First-principles data

Calculations on a nanosheet of HfZrS2Te2 in P2/m (2-layer slab) with r2SCAN+D3(BJ) yield an E_vac − E_F of 5.11 eV.

With HSE, we obtain for Y3AsTe2 in P-3m1 a near-Fermi-level density of states (DOS, window half-width ≈ 0.4 eV) of 0.419 states/eV per atom.